When Tl₃Ce₂YSe₆ (C2/m) is calculated with r²SCAN+rVV10, the conduction-band effective mass 4° off the bc-plane normal is 11 m0, the conduction-band effective mass along b is 14 m0 and the effective mass of electrons at an angle of 4° to the crystallographic c axis is 15 m0.
We ran r²SCAN+rVV10 on KTaOBr4 (C2) and found that its effective mass of electrons at an angle of 2° to the crystallographic c axis is 0.70 m0, its conduction-band effective mass along b is 5.1 m0 and its conduction-band effective mass 2° off the bc-plane normal is 36 m0.
When Na₃Y₂MnO₆ (C2/m) is calculated with r²SCAN+U, the m_e* along [101] is 3.6 m0, the conduction-band effective mass along b is 4.6 m0 and the m_e* along [10−1] is 5.2 m0.
We ran r²SCAN+rVV10 on C₁₂H₁₃NO₃ (P2₁) and found that its conduction-band effective mass along b is 2.3 m0 and its electron m* (∥ a) is 14 m0.